Calculated properties

compound, space group, theory, "softest optical mode frequency at the Γ point (r2SCAN, negative for an unstable mode) [cm-1]", r2SCAN maximum zone-center phonon frequency without the nonanalytic correction [cm-1], lowest r2SCAN vibrational frequency among modes that double the unit cell (negative for an imaginary mode) [cm-1], "max. imag. phonon freq. (r2SCAN, listed as negative, 0 if none) [cm-1]", maximum phonon energy ħω_max (r²SCAN) [cm-1], average phonon frequency (r2SCAN) [cm-1]
ScCo3C, No. 221, "r2SCAN, harmonic", 161, 614, 115, 0, 683, 280